Calculated properties

1. rock-salt ZrN (Fm-3m), +2.25% shear strain between [001] and [110]: DFT (r2SCAN) (remark: without LO-TO splitting) highest Γ-point phonon frequency 490 cm⁻¹